D022 Ni$_3$Ta (space group No. 139) (+1.2% biaxial strain in the (100) plane) was studied in EAM (force field) (remark: without LO-TO splitting), where its highest optical phonon frequency at Γ equals 286 cm-1.
Zr$_2$VSe$_5$S (space group No. 8) was studied in r2SCAN+D3(BJ), where its mass density equals 5.209 g cm⁻³, its average distance from each atom to its closest neighbor equals 2.525 angstrom, its unit cell dimension a equals 6.324 angstrom, its lattice parameter b equals 11.00 angstrom, its lattice parameter c equals 6.053 angstrom and its β (conventional cell) equals 90.32 °.
MnFe7 (space group Fm-3m) was studied in r²SCAN (remark: doubtful: two programs disagree under PBEsol), where its total magnetic moment per atom equals 2.9 μ_B/atom.
Within r²SCAN, Zn$_4$S$_2$SeTe (space group No. 6) (+0.8% uniaxial strain along [100]) is found to have an average volume per atom of 23 A^3/atom.
Mg$_5$Se$_2$Te$_3$ (space group No. 119) was studied in HSE06 (remark: without LO-TO splitting), where its highest optical phonon frequency at Γ equals 303 cm-1.
Zr$_2$N$_2$O (space group No. 139) was studied in vdW-DF3-opt1, where its elastic constant C$_{33}$ equals 268.9 GPa, its elastic constant C$_{44}$ equals 16.76 GPa, its Poisson's ratio ν$_H$ in the Hill approximation equals 0.388, its longitudinal wave speed c$_L$ in a polycrystal equals 6.938 km/s, its transverse elastic wave velocity in the polycrystal equals 2.967 km/s and its θ$_D$ from the mean sound velocity equals 383.3 K.
Within HSE06, Pd$_5$Mn (space group No. 189) (remark: not the ground state; without LO-TO splitting) is found to have a highest optical phonon frequency at Γ of 208 cm-1.
Within HSE06, Pb$_3$CdSe$_3$Te (space group No. 160) is found to have a computed energy band gap of 1.5 eV.